DFT (PBE) run on GeSi3 (space group R3m), (11-20) surface, 3.9 Å film, hydrogen-capped (remark: doubtful: it includes the strain energy of another functional's geometry) finished: surface energy referenced to the bulk and molecular H2 = 0.075 J/m²